DFT results

When a substrate-free layer, 1.18 nm thick, parallel to the (111) plane of molybdenum (space group Im-3m, no. 229) (13-monolayer film, J ∥ [10-1], 300 K) is calculated with r2SCAN meta-GGA (remark: not checked against measurements), the conductance per unit width in the ballistic limit is 7.25 G₀/nm, the Sharvin conductance per unit cross section G_Sh/A is 0.475 ×10¹⁵ S/m², the Sharvin conductance per unit area relative to the bulk value is 0.413 and the (σ/τ)/(σ/τ)_bulk at equal constant τ is 0.141.